According to r2SCAN, PdAs₂O₆ (space group P-31m, no. 162) has an average phonon frequency of the Pd atoms of 155 cm^-1, an average phonon frequency of the As atoms of 315 cm^-1 and an average phonon frequency of the O atoms of 516 cm^-1.

At the r2SCAN level, LiSr₃NbO₆ (space group R-3c, no. 167) shows an average phonon frequency of the Li atoms of 242 cm^-1, an average phonon frequency of the Sr atoms of 145 cm^-1, an average phonon frequency of the Nb atoms of 248 cm^-1 and an average phonon frequency of the O atoms of 364 cm^-1.

According to r2SCAN, LiNd₂HO₃ (space group Immm, no. 71) has an average phonon frequency of the Li atoms of 481 cm^-1, an average phonon frequency of the Nd atoms of 143 cm^-1, an average phonon frequency of the O atoms of 362 cm^-1 and an average phonon frequency of the H atoms of 1066 cm^-1.

At the r2SCAN level, GdZnAsO (space group P4/nmm, no. 129) shows an average phonon frequency of the Gd atoms of 124 cm^-1, an average phonon frequency of the Zn atoms of 135 cm^-1, an average phonon frequency of the As atoms of 152 cm^-1 and an average phonon frequency of the O atoms of 407 cm^-1.

At the r2SCAN level, TiRhSi (space group Pnma) shows an average phonon frequency of the Ti atoms of 199 cm^-1, an average phonon frequency of the Rh atoms of 171 cm^-1 and an average phonon frequency of the Si atoms of 339 cm^-1.

According to r2SCAN, black dioptase (CuSiO3) (space group R-3) has an average phonon frequency of the Cu atoms of 219 cm^-1, an average phonon frequency of the Si atoms of 586 cm^-1 and an average phonon frequency of the O atoms of 524 cm^-1.

According to r2SCAN, Na₂Al(OH)₄Cl (space group P4/nmm, no. 129) has an average phonon frequency of the Na atoms of 171 cm^-1, an average phonon frequency of the Al atoms of 462 cm^-1, an average phonon frequency of the O atoms of 415 cm^-1, an average phonon frequency of the H atoms of 1648 cm^-1 and an average phonon frequency of the Cl atoms of 129 cm^-1.

According to r2SCAN, Li2CoGeS4 (space group Pc) has an average phonon frequency of the Li atoms of 326 cm^-1, an average phonon frequency of the Co atoms of 180 cm^-1, an average phonon frequency of the Ge atoms of 208 cm^-1 and an average phonon frequency of the S atoms of 246 cm^-1.

At the r2SCAN level, Ba₃ZnTa₂O₉ (space group P-3m1, no. 164) shows an average phonon frequency of the Ba atoms of 110 cm^-1, an average phonon frequency of the Zn atoms of 157 cm^-1, an average phonon frequency of the Ta atoms of 183 cm^-1 and an average phonon frequency of the O atoms of 399 cm^-1.

According to r2SCAN, SrMgO2 (space group Pnma) has an average phonon frequency of the Sr atoms of 148 cm^-1, an average phonon frequency of the Mg atoms of 362 cm^-1 and an average phonon frequency of the O atoms of 375 cm^-1.

According to r2SCAN+U, NaNi(SO₄)F·2H₂O (space group P2₁/m, no. 11) has an average phonon frequency of the Na atoms of 166 cm^-1, an average phonon frequency of the Ni atoms of 225 cm^-1, an average phonon frequency of the H atoms of 1713 cm^-1, an average phonon frequency of the S atoms of 677 cm^-1, an average phonon frequency of the O atoms of 482 cm^-1 and an average phonon frequency of the F atoms of 299 cm^-1.

At the r2SCAN level, Sr₂Fe₃O₃Se₂ (space group Pbam, no. 55) shows an average phonon frequency of the Sr atoms of 128 cm^-1, an average phonon frequency of the Fe atoms of 169 cm^-1, an average phonon frequency of the O atoms of 348 cm^-1 and an average phonon frequency of the Se atoms of 141 cm^-1.

According to r2SCAN+rVV10, α-Sb₂Te₃ has an average phonon frequency of the Sb atoms of 88 cm^-1 and an average phonon frequency of the Te atoms of 89 cm^-1.

According to r2SCAN, Ba₂ScGaO₅ (space group Imma, no. 74) has an average phonon frequency of the Ba atoms of 109 cm^-1, an average phonon frequency of the Sc atoms of 267 cm^-1, an average phonon frequency of the Ga atoms of 260 cm^-1 and an average phonon frequency of the O atoms of 370 cm^-1.

At the r2SCAN level, SrSnS₃ (space group Pnma, no. 62) shows an average phonon frequency of the Sr atoms of 104 cm^-1, an average phonon frequency of the Sn atoms of 134 cm^-1 and an average phonon frequency of the S atoms of 227 cm^-1.

At the r2SCAN+U level, SrCoIrO6 (space group P312) shows an average phonon frequency of 367 cm^-1, a Debye temperature from the mean phonon frequency of 704 K, a maximum phonon gap width Δω_max of 57 cm^-1, a zero-point vibrational energy (ZPVE) of 68.2 meV atom⁻¹ and a specific heat c_v at 298 K of 0.388 kJ/(kg K).

According to r2SCAN, CuAuF₆ (space group P2₁/c, no. 14) has an average phonon frequency of the Cu atoms of 261 cm^-1, an average phonon frequency of the Au atoms of 157 cm^-1 and an average phonon frequency of the F atoms of 274 cm^-1.

At the r2SCAN+U level, Ba₃Nb₂MoO₉ (space group P-3m1, no. 164) shows an average phonon frequency of 301 cm^-1, a Debye temperature from the mean phonon frequency of 578 K, a maximum phonon gap width Δω_max of 48 cm^-1, a zero-point vibrational energy (ZPVE) of 56.0 meV atom⁻¹ and a specific heat c_v at 298 K of 0.366 kJ/(kg K).

According to r2SCAN+rVV10, SiH₂ (space group P2₁/m, no. 11) has an average phonon frequency of the Si atoms of 296 cm^-1 and an average phonon frequency of the H atoms of 1121 cm^-1.

At the r2SCAN+rVV10 level, ordered Ba₀.₅Sr₀.₂₅Ca₀.₂₅S (space group P2/m, no. 10) shows an average phonon frequency of the Ba atoms of 94 cm^-1, an average phonon frequency of the Sr atoms of 123 cm^-1, an average phonon frequency of the Ca atoms of 159 cm^-1 and an average phonon frequency of the S atoms of 192 cm^-1.

At the r2SCAN level, LaSc3(BO3)4 (space group C2/c) shows an average phonon frequency of the La atoms of 118 cm^-1, an average phonon frequency of the Sc atoms of 285 cm^-1, an average phonon frequency of the B atoms of 894 cm^-1 and an average phonon frequency of the O atoms of 489 cm^-1.

According to r2SCAN, Gd2MoO3(SeO3)3 (space group P-1) has an average phonon frequency of the Gd atoms of 131 cm^-1, an average phonon frequency of the Mo atoms of 287 cm^-1, an average phonon frequency of the Se atoms of 263 cm^-1 and an average phonon frequency of the O atoms of 435 cm^-1.

At the r2SCAN level, Ni₃Te₂ (space group P2₁/m, no. 11) shows an average phonon frequency of the Ni atoms of 156 cm^-1 and an average phonon frequency of the Te atoms of 126 cm^-1.

At the r2SCAN level, K3Ta3O6(BO3)2 (space group P-62m) shows an average phonon frequency of the K atoms of 129 cm^-1, an average phonon frequency of the Ta atoms of 184 cm^-1, an average phonon frequency of the B atoms of 904 cm^-1 and an average phonon frequency of the O atoms of 452 cm^-1.